{"compound": "larnite (Ca2SiO4)", "system": "(001)-oriented surface, CaO-terminated, with O beneath", "method": "r2SCAN meta-GGA", "surface relaxation Δz of the outer O atoms (relative to the slab center, outward positive) [Å]": -0.25, "surface relaxation Δz of the outer Ca atoms (relative to the slab center, outward positive) [Å]": -0.22}
{"compound": "tetragonal SnMgCu2S4", "space_group": "No. 121", "system": "Sm incorporated on the Cu sublattice", "method": "r2SCAN with HSE06 band edges", "remark": "further charges may be stable; 4f levels left out", "(2+/0) thermodynamic transition level above the valence band edge [eV]": 1.00, "(2+/0) thermodynamic transition level below the conduction band edge [eV]": 0.48}
{"compound": "zircon-type HfSiO4", "system": "F(i) diffusion, 1- charge state", "method": "HSE06 hybrid DFT", "remark": "In this method r2SCAN's two structures are level within 0.03 eV, so they probably aren't its own minimum and saddle, and its own barrier may be higher; this method missed its lab check", "E_mig for diffusion along [0 0 1] [eV]": 0.01}
{"compound": "Bi2PdZrO6", "space_group": "C2", "system": "Zr on Pd's site, in the growth that favours it most", "method": "r2SCAN with HSE06 band edges", "remark": "further charges may be stable", "formation energy with the Fermi level at midgap [eV]": 1.78}
{"compound": "tetragonal CoMn3", "space_group": "No. 139", "system": "(101)-oriented surface, terminated by half a plane of Mn, with Mn, Mn and Co beneath", "method": "r2SCAN meta-GGA", "workfunction [eV]": 4.0}
{"compound": "BiMnO(AsO4)", "space_group": "P-1", "system": "(010) surface, ending in half a plane of O over half a plane of Bi, half a plane of Bi, half a plane of O and O", "method": "r2SCAN+U", "surface relaxation Δz of the outer O atoms (relative to the slab center, outward positive) [Å]": -0.32}
{"compound": "triclinic Mo10Ag6O33", "space_group": "No. 2", "system": "missing Mo atom, Wyckoff position 2i (0.18, -0.0, 0.68)", "method": "r2SCAN with HSE06 band edges", "remark": "further charges may be stable", "(4−/6−) thermodynamic transition level above the valence band edge [eV]": 2.62, "(4−/6−) thermodynamic transition level below the conduction band edge [eV]": 0.50}
{"compound": "wurtzite GaN", "space_group": "P63mc", "system": "S on N's site next to interstitial N", "method": "HSE06 hybrid DFT", "remark": "S_N–N_i(+4) has rearranged away from the named sites; S_N–N_i(+4) may not be converged", "metastable (4+/3+) thermodynamic transition level above the valence band edge [eV]": 0.58, "metastable (4+/3+) thermodynamic transition level below the conduction band edge [eV]": 2.62}
{"compound": "orthorhombic SnCaSr", "space_group": "No. 62", "system": "missing Ca atom", "method": "r2SCAN with HSE06 band edges", "(0/−) thermodynamic transition level above the valence band edge [eV]": 0.01, "(0/−) thermodynamic transition level below the conduction band edge [eV]": 0.66, "(−/2−) thermodynamic transition level above the valence band edge [eV]": 0.05, "(−/2−) thermodynamic transition level below the conduction band edge [eV]": 0.62}
{"compound": "Si2N2O", "space_group": "Cmc21", "system": "F on O's site next to P on Si's site", "method": "PBE0", "remark": "some electrons of F_O–P_Si(-4) may be the host's own; F_O–P_Si(-4) may not be converged; some electrons of P_Si(-3) may be the host's own", "association energy for (F(O)-P(Si))⁴⁻ formed from F(O)⁻ + P(Si)³⁻ (positive means attraction) [eV]": 1.11}
{"compound": "monoclinic Pt2BaP3", "space_group": "No. 14", "system": "Se incorporated on the P sublattice, crystallographic site 4e at (0.07, 0.12, 0.57), synthesis conditions most favoring the defect", "method": "r2SCAN with HSE06 band edges", "formation energy in the +1 charge state with the Fermi level at the valence band maximum [eV]": 1.08, "formation energy in the 0 charge state with the Fermi level at the valence band maximum [eV]": 1.54}
{"compound": "hexagonal CdTe", "space_group": "No. 181", "system": "antisite Cd on the Te sublattice", "method": "r2SCAN+rVV10 with HSE06 band edges", "remark": "further charges may be stable; From another starting structure this defect rearranged the whole cell, so a lower form exists, its energies are upper limits, and its levels may be wrong", "zero-phonon line for hole capture in charge state 0 [eV]": 0.61, "reorganization energy for hole capture by the q = 0 defect [eV]": 0.49, "average phonon energy ⟨ħω⟩ for hole trapping at a defect of charge 0 [meV]": 8, "lower bound on the Huang–Rhys factor S for hole capture in charge state 0": 58.1, "classical NMP hole-capture barrier (initial charge state 0) [eV]": 0.01}